Computed values

| Compound | Space group | System | Theory | Remark | Result |
|---|---|---|---|---|---|
| delta-MoN | P63mc, #186 | neutral vacancy on the molybdenum sublattice (site 1 of 2), simulation box of 32 atoms | r2SCAN | - | N(E) within ~0.4 eV of EF 0.411 states/eV per atom |
| 2H-SnS2 | P-3m1, #164 | ultrathin sheet, 4-layer slab | revPBE+D3(BJ) | - | cleavage energy 0.59 J m-2 |
| TiNiGe2 | - | (110)-cut slab, thickness ≈ 10 Å, indices referred to the ordered cell, Co substituted for the outermost Ni | PBE | - | N(E) within ~0.2 eV of EF 0.750 states/eV per atom |
| Ni3CuAl4 | P4/mmm | - | PBEsol | - | unit-cell parameter a 4.071 angstrom; lattice constant c 5.787 angstrom |
| ordered Cd0.75Zn0.25O | C2/m, #12 | - | MACE-MPA-0 (machine-learned potential) | - | formation energy -1.19 eV atom⁻¹ |
| (11-20)-oriented CoNiCu surface | P3m1, #156 | film 6.2 angstroms in thickness | PBE | - | total magnetic moment per atom 0.81 Bohr magnetons per atom |
| (11-20)-oriented RhCo surface | P-6m2, #187 | film 4.0 angstroms in thickness | PBE | - | average nearest-neighbour interatomic distance 2.410 angstrom; distance between the top and bottom atomic planes of the slab 2.611 angstrom; minimum interatomic distance 2.246 angstrom |
| ordered AlP0.5Sb0.5 | P-4m2, #115 | tin-for-antimony substitution, sublattice concentration 1/8 | mBJ | doubtful | total spin magnetic moment of the cell 0.350 μ_B; largest single-site spin moment (m_max) 0.100 μ_B |